At the PET-OMat-S+D3(BJ) (machine-learned potential) level, GaAl3In4S2Se6 (P3m1) (remark: doubtful: the cell and its end members may not have kept one structure) shows an enthalpy of mixing ΔH_mix from the P3m1 end members In2Ga2SSe3 and In2Al2SSe3 of -5.033 meV per atom.
At the PET-OMat-S+D3(BJ) (machine-learned potential) level, Ga3AlIn4S2Se6 (P3m1) (remark: doubtful: the cell and its end members may not have kept one structure) shows an enthalpy of mixing ΔH_mix from the P3m1 end members In2Ga2SSe3 and In2Al2SSe3 of -5.006 meV per atom.